First-principles data

Within LDA, rhombohedral BiInSb2Te6 in R3m is found to have a N(EF) of 0.028 states/eV per atom, a shear modulus (VRH average) of 15.58 GPa, a VRH-averaged elastic modulus E of 41.54 GPa, an elastic stiffness coefficient c11 of 73.97 GPa, an elastic stiffness coefficient c12 of 30.20 GPa and an elastic stiffness coefficient c13 of 30.51 GPa. Within r2SCAN, cubic VSi in Fm-3m is found to have a N(EF) of 0.923 states/eV per atom, an average band velocity magnitude at EF of 4.018 10⁵ m/s, a shear modulus (VRH average) of 26.41 GPa, a VRH-averaged elastic modulus E of 74.70 GPa, an elastic stiffness coefficient c11 of 316.3 GPa and an elastic stiffness coefficient c12 of 58.80 GPa.